When the (1 0 0) SrPt₂Zn₄ surface [No. 136] (11.5 Å thin film) is calculated with HSE06 (remark: doubtful: it includes the strain energy of another functional's geometry), the surface formation energy is 1.27 J/m².
We ran r²SCAN on Cd substituting for Li in LiThNSe [No. 166] (1 out of 8) and found that its lattice parameter a is 4.088 Å, its c is 32.37 Å, its average nearest-neighbor distance at the 7-coordinate dopant site is 2.802 Å and its ΔV/V (per-atom volumes) is 2.100 %.
When a sheet of MnPdO₄ is calculated with PBEsol, the E_vac − E_VBM is 7.55 eV.
We ran r²SCAN on ordered KI₁.₅Br₀.₅ [No. 12] and found that its heat of formation is -1.25 eV per atom.